Q: What does GLLB-SC give for titanium dioxide [No. 180] (+2% (10-10) biaxial strain) (remark: doubtful)?
A: The hole eff. mass (directional harmonic avg.) is 1.997 mₑ.
As measured, unstrained TiO2 (anatase, I41/amd) has a hole mass of 0.8 m_e.

Q: What does DFT-LDA give for thenardite (Na2SO4) [Fddd] (remark: doubtful)?
A: The hole eff. mass (directional harmonic avg.) is 3.904 mₑ.

Q: What does r2SCAN meta-GGA give for an atomically thin sheet of In4TeSeS2?
A: The hole eff. mass (directional harmonic avg.) is 0.290 mₑ.

Q: What does rSCAN give for Al<sub>2</sub>Ga<sub>6</sub>P<sub>7</sub>As [No. 156]?
A: The hole eff. mass (directional harmonic avg.) is 0.346 mₑ.